crystal, space group, theory, energy of formation [eV/atom]
orthorhombic Ge2Zr, No. 63, MACE-MPA-0 (machine-learned potential), -0.61
cubic Ni5V, No. 216, r2SCAN+rVV10, 0.01